* NbVAu2 (P4/mmm), -1.5% biaxial strain in the (110) plane: PET-OMat-S (machine-learned potential) (remark: without LO-TO splitting) top zone-centre optical mode 193 cm⁻¹
* Ga$_{2}$Cu$_{2}$SeTe$_{3}$ (C2, No. 5): DFT-r2SCAN lowest zone-centre optic mode frequency (negative when imaginary) 60.78 cm⁻¹